Simulation summary

glassy InGaZnO4, O atom (bonded to 1 In, 1 Ga and 2 Zn at 1.99 to 2.23 Å), defect-free, quenched sample 7
functional: LAK on r2SCAN geometries
remark: such values missed their lab check; a learned potential made the glass
¹⁷O quadrupole coupling constant (C_Q): 1.59 MHz

zinc blende CSi, point defect N_i
functional: r2SCAN meta-GGA
remark: this charge state isn't settled
Bader charge of the N atom in charge state +1: -1.79 e

SiClN(CH3)2 dissociation into N(CH3)2 and SiCl on the Si-terminated (011) surface of IrSi (lattice axes b < a < c)
functional: r2SCAN+rVV10//rev-vdW-DF2
remark: the same calculation in rev-vdW-DF2 missed its lab check
barrier height from the adsorbed reactant to the transition state: 0.81 eV

zinc blende CdS [F-43m, no. 216], point defect Ti_Cd
functional: HSE06 hybrid DFT
remark: this method missed its lab check on levels
ZPL energy for electron capture by the +2 charge state: 1.27 eV
E_rel (e⁻ capture at q = +2): 0.55 eV
average phonon energy for electron capture in charge state +2: 39 meV
HR factor S, lower limit (e⁻ capture, charge state +2): 14.0
classical barrier for nonradiative electron capture in the +2 charge state: 0.24 eV
emission peak energy for radiative electron capture in charge state +2: 0.72 eV

F_ad on the Co/Si-terminated (100) facet of CoSi
functional: rev-vdW-DF2
shortest interfacial F–Si bond, adsorbate F to surface Si: 1.64 angstrom

a-Al2O3 with a surface OH coverage of 7.2 per nm², reaction Mo(C6H6)2 → Mo(C6H6)* + C6H6 at a full inhibitor layer of acetylacetone (enol) (bound by Hacac + OH* → C5H7O2* + H2O; 3.6 per nm²), less one molecule per cell,, 1.11 nm² cell
functional: r2SCAN+rVV10
remark: not checked against measurements; a lower path may exist; a structure isn't fully relaxed; from a constrained structure, not a true saddle; one patch of a glass that a learned potential made; the constraint may raise the top; the slab has a lower form; the true top may be higher
E_TS relative to the separated reactants: 1.82 eV
shift of the transition-state energy by the inhibitor, inhibited less uninhibited surface, each at its best site: 0.91 eV

SiHI/t-WSi2(112) (Si-terminated)
functional: RPBE//rev-vdW-DF2
remark: the same calculation in rev-vdW-DF2 missed its lab check
E_form (ref. SiH4(g), HI(g), H2(g)): -0.97 eV

NH2⁻ formation from gaseous AlCl(NH2)2 by electron-induced ion-pair dissociation, leaving AlCl(NH2)⁺
functional: ωB97M-V//ωB97X-D3(BJ)
remark: not checked against measurements
0 K thermochemical limit for the reaction: 11.15 eV

polar orthorhombic (Pca21) Hf0.5Zr0.5O2 with Sr on 3.12% of the cation sites and compensating vacancies on 1.56% of the O sites, (111) film at +1% biaxial strain, one quasi-random Zr16Hf15SrO63 cell
functional: r2SCAN+rVV10
effective coordination of O atoms: 3.3
average length of bonds to O: 2.142 angstrom

amorphous In-Zn-O with In:Zn = 1:1, O atom (bonded to 1 In and 3 Zn; 2.80 Å from the defect) at interstitial H (charge -1; as a hydroxyl; nearest metals Zn at 2.3 Å, In at 2.5 Å, In at 2.6 Å, In at 2.8 Å and In at 2.8 Å)
functional: LAK on r2SCAN geometries
remark: such values missed their lab check; a learned potential made the glass; metals trap two of the electrons, and in HSE06 such forms are almost never as stable as charge +1; includes a lasting rearrangement of the glass
¹⁷O quadrupole coupling constant (C_Q): 2.03 MHz

bare Pnma-NiSi(010) (shortest cell edge along b), Cl atom (in Cl3OW; bonded to W, and to Ni of the surface; one of 2 alike) of reacted WOCl4 (split into Cl3OW (on Ni and Si) and Cl (on Si)), coverage 0.89 per nm²
functional: RPBE ΔSCF on r2SCAN+rVV10 geometries
remark: not checked against measurements; the thin slab distorts; the surface is metastable, as it has a lower form; other products may be lower
Cl 2p3/2 binding energy shift relative to Cl bonded to W in gas-phase WOCl4 (work function of the adsorbate-free surface added): -2.90 eV

gaseous Ta(NtBu)Cl3⁺, doublet, cation of: (tert-butylimido)trichlorotantalum
functional: ωB97X-D3(BJ)
lowest Hirshfeld spin population on a single Cl atom: 0.03
highest Hirshfeld atomic spin density on any Cl atom: 0.06

gas-phase DEA reaction SiFCl2I + e⁻ → SiCl2I + F⁻
functional: CCSD(T)//ωB97X-D3(BJ)
remark: not checked against measurements
0 K thermochemical limit for the reaction: 3.15 eV

gas-phase ligand-exchange reaction IrH(CO)4 + Al(CH3)3 → Ir(CH3)(CO)4 + AlH(CH3)2
functional: transition-state theory with Eckart tunneling on ωB97M-V//ωB97X-D3(BJ)
remark: not checked against measurements
base-10 logarithm of the limiting high-pressure rate constant k_∞ in cm³ molecule⁻¹ s⁻¹ at 100 °C: -40.9
base-10 logarithm of the limiting high-pressure rate constant k_∞ in cm³ molecule⁻¹ s⁻¹ at 200 °C: -35.4
base-10 logarithm of the limiting high-pressure rate constant k_∞ in cm³ molecule⁻¹ s⁻¹ at 300 °C: -31.8
base-10 logarithm of the limiting high-pressure rate constant k_∞ in cm³ molecule⁻¹ s⁻¹ at 400 °C: -29.2

bare m-ZrO2(001), etch step HCl(g) → Cl (on 2 Zr) + H (on 1 O) (HCl splitting its H-Cl bond, starting over Zr and O), 1.07 nm² cell
functional: HSE06-D3(BJ)//r2SCAN+rVV10
remark: the surface is metastable, as it has a lower form
computed energy gap E_g of the thin slab with its surface states prior to the reaction: 5.05 eV
energy of the highest occupied state of the initial slab, referenced to vacuum: -8.05 eV
slab conduction band minimum (CBM) including surface states, relative to vacuum, before reaction: -3.00 eV
computed electronic gap of the thin slab model with surface-bound products, counting surface states: 4.75 eV

one Sb atom on free-standing monolayer 1H-MoS2 with Re in place of one Mo
functional: rev-vdW-DF2 on r2SCAN+rVV10 geometries
remark: the same calculation in r2SCAN+rVV10 missed its lab check; may not be converged; a lower state that displaces an atom of the sheet isn't counted
E_b at the lowest-energy site, relative to the free atom (positive = bound): 1.10 eV
energy at the most stable site relative to an adatom on the pristine sheet: -0.60 eV

gas-phase ligand exchange Ir(acac)(CO)2 + AlI3 → IrI(CO)2 + Al(acac)I2, acac: acetylacetonate
functional: transition-state theory with Eckart tunneling on r2SCAN-D4//ωB97X-D3(BJ)
remark: not checked against measurements; in ωB97M-V at 300 °C it's limited by collisions, so only an upper bound; one step's saddle wasn't found in DFT; overstated, as the saddle lies below the reactants
base-10 logarithm of the limiting high-pressure rate constant k_∞ in cm³ molecule⁻¹ s⁻¹ at 100 °C: -9.8
base-10 logarithm of the limiting high-pressure rate constant k_∞ in cm³ molecule⁻¹ s⁻¹ at 200 °C: -9.8
base-10 logarithm of the limiting high-pressure rate constant k_∞ in cm³ molecule⁻¹ s⁻¹ at 300 °C: -10.0
base-10 logarithm of the limiting high-pressure rate constant k_∞ in cm³ molecule⁻¹ s⁻¹ at 400 °C: -10.7

F/Si(100)-(2×1) (1 ML, one F per dimer atom), C atom (in C7H5CoO2; bonded to O and Co) of reacted CoCp(CO)2 (inserted into a surface Si-Si bond), coverage 0.85 per nm²
functional: r2SCAN+rVV10
remark: other products may be lower
bond distance R(C–O): 1.15 angstrom
bond distance R(C–Co): 1.74 angstrom
height above the topmost non-hydrogen atom of the adsorbate-free surface: 1.4 angstrom

wurtzite GaN, point defect O_i, charge +1, 1 unpaired electron, no free-carrier scattering, 1e20 defects/cm³, averaged over directions
functional: r2SCAN + T-matrix and Boltzmann transport
remark: this method missed its lab check on dopants that give free carriers; the defect's scattering is probably a little low; leaves out scattering by the defect's spin or reorientation
phonon heat conductivity at a temperature of 200 K: 203 W/m-K
phonon heat conductivity at a temperature of 400 K: 105 W/m-K
phonon heat conductivity at a temperature of 600 K: 73.6 W/m-K

3C-SiC (F-43m) with Ga on 1.56% of the C sites (7.6×10²⁰ cm⁻³), periodic array of neutral dopants, at the undoped r2SCAN lattice, no spin-orbit coupling
functional: r2SCAN meta-GGA
remark: not checked against measurements
computed mean energy of the second-lowest majority-spin impurity band in the gap (above the valence band edge): 0.99 eV
computed bottom of the second-lowest majority-spin impurity band in the gap (above the valence band edge): 0.83 eV
computed top of the second-lowest majority-spin impurity band in the gap (above the valence band edge): 1.14 eV
filling of the second-lowest majority-spin impurity band in the gap: 100 %
share on Ga of the second-lowest majority-spin impurity band in the gap: 29 %
proportion of the second-lowest in-gap impurity band localised on the neighbours of Ga (majority spin): 23 %

antiparallel bilayer SnSe2 with AbC AcB stacking, sites lettered from the bottom, anions in capitals
functional: HSE06 on r2SCAN+rVV10 geometries
remark: not checked against measurements
⟨φ⟩_top − ⟨φ⟩_bottom (layer averages of the electrostatic potential at the atoms): 15.4 mV

the reaction (Cp)* → CHCHCHCHCH* on N/Ti-terminated TiN(100)
functional: optB88-vdW//rev-vdW-DF2
remark: not checked against measurements
energy change of the surface reaction, each species adsorbed on its own: 2.08 eV

short-circuited TaN(111)/Pca2_1-HfO2(001)/TaN(111) heterostructure with each electrode terminated by its N plane, 8 cation planes thick, rock-salt TaN strained to fit the film, abrupt single-domain model, polarization counted from cubic fluorite
functional: PBEsol on r2SCAN+rVV10 geometries
remark: not checked against measurements; an electrode reconstructed
E_z in the film (+z along the out-of-plane polarization): 8.1 MV/cm

CH3CH2CHCH2 on Ru(10-15)
functional: rev-vdW-DF2
remark: this method missed its lab check
E_ads (negative if bound): -2.00 eV
formation energy referenced to gas-phase CH4 and H2: 1.47 eV